First-principles data

| crystal | space group | method | calculated energy band gap [eV] |
|---|---|---|---|
| CuGaSn | F-43m | HSE03 | 0.00 |